DFT results

compound  space group  case  method  net magnetization [μB/atom]
Eu2SiN2O2  P-3m1  at 2 gigapascals  PBEsol+U+SOC  1.70